DFT results

At the r²SCAN shifted to the HSE06 gap level, Ba2Nd2Cu2Ti2O11 (space group P4/mmm) (remark: 4f levels left out) shows an absorption threshold for vertical transitions at α = 1 μm⁻¹ of 3.35 eV, a calculated E_onset − Eg of 0.65 eV, an absorption threshold for vertical transitions at α = 10 μm⁻¹ of 3.41 eV, an α_dir(589 nm) of 0.00 per μm and an ideal PCE at 0.5 μm absorber thickness (direct transitions only) of 1.5 %.

At the r2SCAN level, Ta₂MoB₂ (space group P4/mbm) shows a ρ × λ (worst axis) of 29.2 ×10⁻¹⁶ Ω m².

At the r²SCAN+U level, LiFeInF6 (space group P42nm) shows a calculated minimum direct band gap of 2.18 eV.

According to r2SCAN, Zr₄RhPd₃ (space group Pm) has a formation enthalpy of -0.73 eV/atom.